Crystal & Space group & Theory & Result \\
\hline
Co6Zn3Sn2Pb & Immm & PBEsol & electronic DOS in a window of about ±0.4 eV centered on the Fermi energy 0.702 states/eV per atom; electron spin polarization in an energy window around E$_{F}$ 5.38 %; VRH shear modulus G 36.54 GPa; modulus of elasticity (Hill average) 102.2 GPa; max. Γ phonon freq. (computed cell) 244.7 cm^-1; max. atomic spin moment m$_{s}$ 0.273 μB \\
Mg$_{3}$AlB$_{8}$ & P6/mmm & r2SCAN+rVV10 & electronic DOS in a window of about ±0.4 eV centered on the Fermi energy 0.181 states/eV per atom \\